Calculated properties

compound, system, theory, result
second intermediate formed when F⁻ cleaves the Si-N bond of SiF3-N(CH3)2 (cluster model of SiCN) in water, "3 further explicit waters, etchant at 1 mol/L, associative path; at this point: adduct", B3LYP-D4/C-PCM, r(Si–N_leaving) 1.839 Å; d(Si–O) of the new bond 1.961 Å; entering group–reaction centre–leaving group bond angle 88 degrees
the first transition state in the aqueous cleavage of the Si-N bond of SiF3-NHSi(CH3)3 (a cluster model of SiCN) by water, "3 further explicit waters, in pure water, associative path; at this point: Si-O forms", B3LYP-D4/C-PCM, "r(Si–N_leaving) 1.676 Å; imaginary frequency magnitude 141 cm-1; length of the forming Si–O bond 2.288 Å; ∠(forming bond, bond to LG) 84 degrees"